With r2SCAN, we obtain for the hcp hafnium metal(101̄2) surface a work function φ of 3.64 eV. As measured, Hf (P63/mmc) has a work function of 3.53 eV (thermionic). With r2SCAN, we obtain for the tetragonal SrAu₂O₄(121) surface (space group I4₁/a, #88) a work function φ of 5.55 eV. With r2SCAN, we obtain for the (121) surface of CrAu4 (space group I4/m) a work function φ of 4.96 eV. Calculations on the orthorhombic Y₅As₄S(010) surface (space group Immm, #71) with r2SCAN yield a work function φ of 3.28 eV.